Computed values

| compound | space group | method | result |
|---|---|---|---|
| F7SiY | #4 | DFT-r2SCAN | average vibrational frequency of the yttrium atoms 199 cm-1; average vibrational frequency of the silicon atoms 570 cm-1; average vibrational frequency of the fluorine atoms 350 cm-1 |
| half-Heusler ZrNiGe | F-43m | DFT-r2SCAN | average vibrational frequency of the zirconium atoms 189 cm-1; average vibrational frequency of the nickel atoms 210 cm-1; average vibrational frequency of the germanium atoms 186 cm-1 |
| LiSe2Tb | #166 | DFT-r2SCAN | average vibrational frequency of the lithium atoms 177 cm-1; average vibrational frequency of the terbium atoms 104 cm-1; average vibrational frequency of the selenium atoms 134 cm-1 |
| AsGaGeSe | #156 | r2SCAN+rVV10 | average vibrational frequency of the gallium atoms 174 cm-1; average vibrational frequency of the germanium atoms 192 cm-1; average vibrational frequency of the arsenic atoms 169 cm-1; average vibrational frequency of the selenium atoms 151 cm-1 |
| BaCuFO4P | #19 | DFT-r2SCAN | average vibrational frequency of the barium atoms 96 cm-1; average vibrational frequency of the copper atoms 206 cm-1; average vibrational frequency of the phosphorus atoms 632 cm-1; average vibrational frequency of the oxygen atoms 494 cm-1; average vibrational frequency of the fluorine atoms 262 cm-1 |
| K3Rh(C2O4)2Cl2·4H2O | #12 | DFT-r2SCAN | average vibrational frequency of the potassium atoms 114 cm-1; average vibrational frequency of the rhodium atoms 235 cm-1; average vibrational frequency of the hydrogen atoms 1658 cm-1; average vibrational frequency of the carbon atoms 949 cm-1; average vibrational frequency of the oxygen atoms 453 cm-1; average vibrational frequency of the chlorine atoms 172 cm-1 |
| ordered AlSb0.25As0.75 | #215 | r2SCAN+rVV10 | average vibrational frequency of the aluminum atoms 296 cm-1; average vibrational frequency of the antimony atoms 132 cm-1; average vibrational frequency of the arsenic atoms 171 cm-1 |
| AsSeTb | #62 | DFT-r2SCAN | average vibrational frequency of the terbium atoms 110 cm-1; average vibrational frequency of the arsenic atoms 144 cm-1; average vibrational frequency of the selenium atoms 154 cm-1 |
| Al2AsP | P-4m2 | DFT-r2SCAN | average vibrational frequency of the aluminum atoms 307 cm-1; average vibrational frequency of the arsenic atoms 181 cm-1; average vibrational frequency of the phosphorus atoms 299 cm-1 |
| Ca3MoN3 | #63 | DFT-r2SCAN | average vibrational frequency of the calcium atoms 207 cm-1; average vibrational frequency of the molybdenum atoms 216 cm-1; average vibrational frequency of the nitrogen atoms 413 cm-1 |
| PrTaO4 | P21/c | DFT-r2SCAN | average vibrational frequency of the praseodymium atoms 138 cm-1; average vibrational frequency of the tantalum atoms 176 cm-1; average vibrational frequency of the oxygen atoms 434 cm-1 |
| Dy3CuGeS7 | P63 | DFT-r2SCAN | average vibrational frequency of the dysprosium atoms 99 cm-1; average vibrational frequency of the copper atoms 146 cm-1; average vibrational frequency of the germanium atoms 217 cm-1; average vibrational frequency of the sulfur atoms 254 cm-1 |